DFT results

DFT-PBEsol gives Ir_6 on α-cristobalite SiO$_{2}$(101) with 4.9 F/nm² (minimum-energy configuration found, non-reacted with the surface) (remark: the same calculation in r2SCAN+rVV10 missed its lab check; rests on an intact structure that is metastable against reacting with the surface) an E$_{f}$/atom, referenced to the bulk metal of 3.59 eV, a mean adsorption energy per atom relative to free atoms (positive = exothermic) of 4.79 eV and a reaction energy for dissociation into adsorbed fragments of 4 and 2 atoms of 5.36 eV.
LDA on r²SCAN+rVV10 geometries predicts that the SrRuO$_{3}$(001)/wz-AlN(0001)/SrRuO$_{3}$(001) heterostructure in short circuit with RuO$_{2}$ electrode termination at both interfaces (8 cation planes thick, cubic perovskite SrRuO3 strained to fit the film, single domain) (remark: the same calculation in HSE06 missed its lab check; an electrode reconstructed; an interface reacted; sensitive to spin) has an n-type Schottky barrier with polarisation pointing away from the interface of 2.77 eV, an electron injection barrier at the electrode to which the polarization points of 1.99 eV, a Schottky barrier for holes Φ$_{Bp}$ (P away from the contact) of 1.53 eV and a p-type SBH (polarization into the interface) of 2.30 eV.
r²SCAN-D4//ωB97X-D3(BJ) gives gaseous NEt (name: ethylnitrene) (remark: not checked against measurements) an IP_vert of 10.56 eV, an adiabatic ionization energy (rearranged cation) of 6.86 eV, a VEA of 0.12 eV and an anion vertical electron detachment energy (VEDE) of 0.27 eV.
r²SCAN+rVV10 predicts that the etch step *AlF2 + HF(g) → *AlF2-F + H (on 1 O) (HF splitting its H-F bond) on a-Al$_{2}$O$_{3}$ (7.2 F/nm²) (site with one Al initially bonded to two F (1.65, 1.72 Å) and two O (1.79, 1.82 Å), cell area 1.11 nm²) (remark: one patch of a glass that a learned potential made; one site of one small amorphous model; the product has a lower form; the surface is metastable, as it has a lower form) has a shift in the cell's outward dipole moment in the adsorbed-product state, referenced to the surface before the step of 0.29 e Å.
DD-RSH-CAM predicts that a tungsten atom occupying a cadmium lattice site (W$_{Cd}$) in hawleyite (CdS) has an E$_{ZPL}$ (hole capture, initial charge +1) of 2.07 eV, a Franck–Condon shift for hole capture at charge +1 of 0.59 eV, a mean phonon energy ħω for hole capture at q = +1 of 36 meV, a lower bound to the Huang-Rhys S factor for hole capture at a centre in charge state +1 of 16.3, a classical barrier height E$_{b}$ for nonradiative h⁺ capture at q = +1 of 0.94 eV and a PL peak position for radiative hole capture by the +1 charge state of 1.48 eV.
RPBE ΔSCF on r²SCAN+rVV10 geometries predicts that a surface Ru atom (bonded to 9 Ru, and to Cl of the adsorbate; level with the adsorbate-free surface's top heavy atom; one of 2 alike) beside the adsorbed product of the step BCl3 → BCl2* + Cl* on clean Ru(0001) (adsorbate coverage of 0.99 per nm²) (remark: its lab check passed, but had no case like this; the product may have lower forms) has a Ru 3d5/2 core-electron binding energy (CEBE) from E$_{F}$ on a scale anchored to one measured line of 279.76 eV and a ΔBE(Ru 3d5/2) vs. the substrate peak of -0.24 eV.
DD-PBE0 on HSE06 geometries predicts that the complex formed by a chromium interstitial and a substitutional boron atom (Cr$_{i}$–B$_{Si}$) in diamond cubic Si (space group #227) (charge +1, spin 2, about Cs symmetry, nucleus: Si with 4 Si at 2.35 to 2.36 Å, 4.81 Å from the atom with the most spin, mean of 3 alike) (remark: the isotropic part lacks core polarization) has an isotropic part of the ²⁹Si hyperfine tensor of -5.74 MHz and a b(²⁹Si) (A∥ = a + 2b) of -0.81 MHz.
DFT-HSE06 gives a self-trapped-hole peroxide center with net charge +2 in amorphous In-Zn mixed oxide ([In]:[Zn] = 1:2) (on atoms within a few Å of an O site at the top of the valence band, originally bonded to Zn at 1.93 Å, Zn at 1.97 Å, Zn at 2.00 Å, Zn at 2.03 Å, Fermi level at the conduction band minimum, against the perfect film) (remark: a learned potential made the glass; not checked against measurements, and a related check on crystals missed; one site in one model) an E$_{form}$, charge state +2 of 3.33 eV.
RPBE//rev-vdW-DF2 gives SiI$_{2}$CH$_{3}$ on the Si-terminated (10$\bar{1}$2) surface of TaSi$_{2}$ (remark: the same calculation in rev-vdW-DF2 missed its lab check) an energy of formation from CH$_{4}$(g), SiH$_{4}$(g), HI(g) and H$_{2}$(g) of -1.10 eV.
rev-vdW-DF2 with HSE06 band edges gives a lanthanum atom occupying a silicon lattice site (La$_{Si}$) in β-SiC (chemical potentials referenced to the elemental phases) (remark: not converged with the cell's size; not checked against measurements) a ΔH$_{f}$ (E$_{F}$ = E$_{VBM}$ + E$_{g}$/2) of 6.27 eV and a stable charge state q at midgap E$_{F}$ of 0.00 e.
DFT-HSE06 predicts that an O vacancy near the interface of amorphous SiO2 on amorphous InGaZnO4 (4.1 Å into the amorphous SiO2 from interface 1, at a site bonded to 2 Si) (remark: one site in one model; one charge is only metastable; not converged with the cell's size; this method missed its lab check) has a +2/0 trap level above the valence band edge of amorphous SiO$_{2}$ of 3.67 eV, a thermodynamic transition level (+2/0), energy below the conduction band minimum of amorphous SiO$_{2}$ of 3.80 eV, a +1/0 trap level above the valence band edge of amorphous InGaZnO$_{4}$ of 2.70 eV, a thermodynamic transition level (+1/0), energy below the conduction band minimum of amorphous InGaZnO$_{4}$ of -0.08 eV, a +1/0 trap level above the valence band edge of amorphous SiO$_{2}$ of 3.35 eV and a thermodynamic transition level (+1/0), energy below the conduction band minimum of amorphous SiO$_{2}$ of 4.12 eV.
ωB97M-V//PBE0-D3(BJ) gives the gas-phase reaction TaF5(NHMe2) → TaF5 + HNMe2 (remark: not checked against measurements) an enthalpy of bond dissociation at 298 K of 147.6 kJ/mol, a reaction Gibbs free energy at 298 K and 1 bar of 98 kJ/mol, a reaction Gibbs free energy at 500 K and 1 bar of 64 kJ/mol and a reaction Gibbs free energy at 700 K and 1 bar of 31 kJ/mol.
optB88-vdW//rev-vdW-DF2 gives the reaction TiCl$_{4}$(gas) + 4/3 Si$_{3}$H$_{8}$(gas) ⟶ TiSi$_{2}$(solid) + 2 SiCl$_{2}$(gas) + 16/3 H$_{2}$(gas) (remark: this method missed its lab check, putting depositions too far uphill) a reaction energy (electronic) of 2.61 eV, a reaction free energy ΔG(T = 200 °C, p$_{i}$ = 1 bar for each gas) of -0.33 eV, a reaction free energy ΔG(T = 300 °C, p$_{i}$ = 1 bar for each gas) of -0.88 eV and a reaction free energy ΔG(T = 400 °C, p$_{i}$ = 1 bar for each gas) of -1.43 eV.
r²SCAN-D4//ωB97X-D3(BJ) gives gas-phase negative ion formation via e⁻ + SnCl(OH)$_{2}$ → Sn(OH)$_{2}$ + Cl⁻ (remark: not checked against measurements) a 0 K thermochemical threshold energy of -1.55 eV.
rev-vdW-DF2 gives substitutional C at the Si site 0.3 Å below the Ni/Si-terminated NiSi(111) surface (lattice parameters b < a < c) (remark: this method missed its lab check on pure metals) a substitution energy of C for Si (C referenced to gas-phase CH$_{4}$ minus 2 H$_{2}$, Si to solid Si) of 3.57 eV and a segregation energy relative to the equivalent site 4.9 Å below the surface (negative if this site is favored) of -0.65 eV.
ωB97M-V//ωB97X-D3(BJ) predicts that gaseous Al2Cl6 (name: aluminium trichloride dimer) has an IP_vert of 11.82 eV and an IE_ad of 10.92 eV.